Computed values

Compound  Symmetry  Case  Functional  Computed energy gap [eV]  experimental value
Zr2SiGeO8  I-4m2  biaxial ε∥ = -1%, (110) plane  GW (G₀W₀@HSE06)  7.32  -
Sc6AsPS4  C2/m  -  DFT (r2SCAN)  0.00  -
MnCo  Pm-3m  -  optB88-vdW  0.00  -
NiRh2Al3  P-3m1  -  M11-L  0.00  -
YMoB4  P6/mmm  -  DFT (LDA)  0.00  YMoB4 (Pbam): band gap 0.28 eV (resistivity vs temperature)
LiO8  F222  -  hybrid DFT (HSE06)  0.00  -
TiNiPd2  P4/mmm  9 GPa  optB86b-vdW  0.00  -
FeCd2Ag  P4/mmm  +3% biaxial strain in the (001) plane  HSE12s  0.00  -